Compound & Space group & System & Functional & Remark & Electronic DOS in a window of about ±0.4 eV centered on the Fermi energy [states/eV per atom] \\
\hline
vanadium telluride (V3Te) & Pm-3n, No. 223 & Cr-for-vanadium substitution, 1 out of 24 & r²SCAN+rVV10 & - & 0.627 \\
LaIrSiN & P4/nmm, No. 129 & - & HSE & - & 0.241 \\
intermetallic MgAu8Ga2 & P-1, No. 2 & neutral Ga self-interstitial, 33 atoms per supercell & WC & - & 0.275 \\
intermetallic Ba3In3Ga2 & P6_3/mmc, No. 194 & neutral Ga vacancy, 32 atoms per supercell & r²SCAN & - & 0.489 \\
In4SiGeO2 & C2 & - & MS2 & doubtful: the average over energy may be far from the value at the Fermi level itself, and can even change the other way & 0.134 \\
MgPd5Ga2 & I4/mmm & - & r²SCAN+SOC & - & 0.253 \\
HfRh6Ge3P & P-6m2 & As substituting for Ge, 1 in 9 & HSE & - & 0.337 \\
zirconium molybdenum nitride (ZrMo2N3) & P6_3/mcm, No. 193 & B-for-N substitution, x_B = 16.7% & OFR2 & - & 0.352 \\
intermetallic Zr5GaSn2 & C2/c, No. 15 & neutral antisite Zr on the Sn sublattice, 32 atoms per supercell & r²SCAN & - & 0.875 \\
barium platinum indium oxide (Ba2PtInO6) & Fm-3m, No. 225 & - & GGA-PBEsol & - & 0.560 \\
V3W3N4 & P4mm & - & r²SCAN+SOC & - & 0.469 \\
ordered Mg0.75Zn0.25Pt & C2/m, No. 12 & In-for-Zn substitution, 1 out of 4 & rev-vdW-DF2 & doubtful & 0.249 \\